Q: What does DFT-r2SCAN give for Li2MoO3(TeO3) (space group P21/c, No. 14)?
A: The average Bader volume of Li is 3.2 Å3, the average Bader volume of Mo is 9.2 Å3, the average Bader volume of Te is 17.7 Å3 and the average Bader volume of O is 14.8 Å3.

Task: estimate the DFT-r2SCAN result for Y2Pd2O5 (space group P42/m, No. 84).
Answer: average Bader volume of Y 12.1 Å3, average Bader volume of Pd 15.3 Å3 and average Bader volume of O 11.4 Å3

Task: estimate the DFT-r2SCAN result for Mg2Pd3Cu (space group P4/mmm, No. 123).
Answer: average Bader volume of Mg 5.4 Å3, average Bader volume of Pd 21.9 Å3 and average Bader volume of Cu 11.9 Å3

Task: estimate the DFT-r2SCAN result for Ti3CrIn2C2 (space group P3m1, No. 156).
Answer: average Bader volume of Ti 10.2 Å3, average Bader volume of Cr 10.7 Å3, average Bader volume of In 25.0 Å3 and average Bader volume of C 13.0 Å3

Q: What does DFT-r2SCAN give for Mg4Rh2GaAl (space group P-6m2, No. 187)?
A: The average Bader volume of Mg is 6.8 Å3, the average Bader volume of Rh is 39.5 Å3, the average Bader volume of Ga is 20.8 Å3 and the average Bader volume of Al is 12.9 Å3.

Q: What does DFT-r2SCAN give for La3Rh9GeB2 (space group P-3m1, No. 164)?
A: The average Bader volume of La is 19.2 Å3, the average Bader volume of Rh is 18.4 Å3, the average Bader volume of Ge is 13.5 Å3 and the average Bader volume of B is 6.5 Å3.

Task: estimate the DFT-r2SCAN result for HfMn2Pd8 (space group C2/m, No. 12).
Answer: average Bader volume of Hf 12.2 Å3, average Bader volume of Mn 11.4 Å3 and average Bader volume of Pd 16.7 Å3

Q: What does DFT-r2SCAN give for Mg3Pd12Ag (space group P4/mmm)?
A: The average Bader volume of Mg is 5.3 Å3, the average Bader volume of Pd is 17.7 Å3 and the average Bader volume of Ag is 14.9 Å3.

Q: What does r2SCAN+rVV10 give for K3Sr2USe6 (space group C2/m, No. 12)?
A: The average Bader volume of K is 22.0 Å3, the average Bader volume of Sr is 19.5 Å3, the average Bader volume of U is 19.9 Å3 and the average Bader volume of Se is 41.2 Å3.

Q: What does r2SCAN+rVV10 give for MoSe4Cl (space group P-1, No. 2)?
A: The average Bader volume of Mo is 13.0 Å3, the average Bader volume of Se is 25.8 Å3 and the average Bader volume of Cl is 28.7 Å3.

Task: estimate the r2SCAN+rVV10 result for C17H18N2S2 (space group P-1, No. 2).
Answer: average Bader volume of C 10.3 Å3, average Bader volume of H 6.6 Å3, average Bader volume of N 13.6 Å3 and average Bader volume of S 25.0 Å3

Task: estimate the DFT-r2SCAN result for SrZr2Pt2 (space group I4/mmm, No. 139).
Answer: average Bader volume of Sr 19.7 Å3, average Bader volume of Zr 16.4 Å3 and average Bader volume of Pt 33.3 Å3

Q: What does DFT-r2SCAN give for ScRh2PdB (space group P4/mmm, No. 123)?
A: The average Bader volume of Sc is 10.5 Å3, the average Bader volume of Rh is 17.9 Å3, the average Bader volume of Pd is 17.3 Å3 and the average Bader volume of B is 6.1 Å3.

Q: What does DFT-r2SCAN give for Mg8CuAg2 (space group C2/m)?
A: The average Bader volume of Mg is 8.5 Å3, the average Bader volume of Cu is 48.3 Å3 and the average Bader volume of Ag is 50.0 Å3.

Q: What does r2SCAN+rVV10 give for Tl2BaCaCl6 (space group P21/c, No. 14)?
A: The average Bader volume of Tl is 31.7 Å3, the average Bader volume of Ba is 27.0 Å3, the average Bader volume of Ca is 13.0 Å3 and the average Bader volume of Cl is 34.5 Å3.

Task: estimate the r2SCAN+U result for FeCr3(PO4)6 (space group P1, No. 1).
Answer: average Bader volume of Fe 7.2 Å3, average Bader volume of Cr 6.4 Å3, average Bader volume of P 2.8 Å3 and average Bader volume of O 15.2 Å3

Q: What does DFT-r2SCAN give for Zr4CoNiBi2 (space group Pm, No. 6)?
A: The average Bader volume of Zr is 16.2 Å3, the average Bader volume of Co is 20.4 Å3, the average Bader volume of Ni is 20.4 Å3 and the average Bader volume of Bi is 30.7 Å3.

Task: estimate the r2SCAN+U+rVV10 result for RbK2MnCl6 (space group P21/c, No. 14).
Answer: average Bader volume of Rb 27.8 Å3, average Bader volume of K 21.4 Å3, average Bader volume of Mn 9.6 Å3 and average Bader volume of Cl 33.6 Å3

Q: What does DFT-r2SCAN give for Zn2Ti3O8 (space group P63mc, No. 186)?
A: The average Bader volume of Zn is 9.6 Å3, the average Bader volume of Ti is 6.9 Å3 and the average Bader volume of O is 12.7 Å3.

Task: estimate the r2SCAN+rVV10 result for Y2ZnBi4 (space group P-4m2, No. 115).
Answer: average Bader volume of Y 17.8 Å3, average Bader volume of Zn 18.6 Å3 and average Bader volume of Bi 35.5 Å3

Q: What does DFT-r2SCAN give for Pd6PtZn (space group P4/mmm, No. 123)?
A: The average Bader volume of Pd is 15.0 Å3, the average Bader volume of Pt is 16.8 Å3 and the average Bader volume of Zn is 11.2 Å3.

Task: estimate the DFT-r2SCAN result for Ca2TeO5 (space group C2/c).
Answer: average Bader volume of Ca 12.3 Å3, average Bader volume of Te 8.6 Å3 and average Bader volume of O 14.6 Å3

Q: What does DFT-r2SCAN give for V4ZnGaN2 (space group P-6m2)?
A: The average Bader volume of V is 9.9 Å3, the average Bader volume of Zn is 16.7 Å3, the average Bader volume of Ga is 17.4 Å3 and the average Bader volume of N is 9.6 Å3.

Task: estimate the r2SCAN+rVV10 result for Ba6As3Br2Cl (space group P-3m1, No. 164).
Answer: average Bader volume of Ba 30.3 Å3, average Bader volume of As 47.0 Å3, average Bader volume of Br 44.3 Å3 and average Bader volume of Cl 36.7 Å3

Q: What does DFT-r2SCAN give for MgPd5Pt2 (space group Pbam)?
A: The average Bader volume of Mg is 5.1 Å3, the average Bader volume of Pd is 15.6 Å3 and the average Bader volume of Pt is 18.6 Å3.

Task: estimate the r2SCAN+U+rVV10 result for Tl2CrCl5 (space group P4/mmm, No. 123).
Answer: average Bader volume of Tl 31.0 Å3, average Bader volume of Cr 8.9 Å3 and average Bader volume of Cl 27.8 Å3

Q: What does DFT-r2SCAN give for NiPt (space group Cmcm)?
A: The average Bader volume of Ni is 10.0 Å3 and the average Bader volume of Pt is 16.6 Å3.

Q: What does r2SCAN+U+rVV10 give for RaFe2I8 (space group P-1, No. 2)?
A: The average Bader volume of Ra is 33.8 Å3, the average Bader volume of Fe is 14.0 Å3 and the average Bader volume of I is 51.1 Å3.

Task: estimate the DFT-r2SCAN result for Sc2AsTe (space group P63/mmc, No. 194).
Answer: average Bader volume of Sc 11.7 Å3, average Bader volume of As 31.3 Å3 and average Bader volume of Te 36.7 Å3

Task: estimate the DFT-r2SCAN result for AgIrF5 (space group C2/c, No. 15).
Answer: average Bader volume of Ag 19.7 Å3, average Bader volume of Ir 12.7 Å3 and average Bader volume of F 14.4 Å3

Task: estimate the r2SCAN+rVV10 result for Cs2BaHgSb2 (space group Pmc21).
Answer: average Bader volume of Cs 39.8 Å3, average Bader volume of Ba 30.4 Å3, average Bader volume of Hg 34.0 Å3 and average Bader volume of Sb 49.6 Å3

Task: estimate the DFT-r2SCAN result for Mg2Pd8Sb (space group C2/m, No. 12).
Answer: average Bader volume of Mg 5.5 Å3, average Bader volume of Pd 18.1 Å3 and average Bader volume of Sb 16.9 Å3